Rb2SiGeH6 [Pm]
functional: r2SCAN+SOC
m_h* (harmonic average over directions): 1.121 m_e

AgGe2SiP4 [Fmm2]
functional: SOGGA
density of states within about 0.2 eV of the Fermi energy: 0.164 states/eV per atom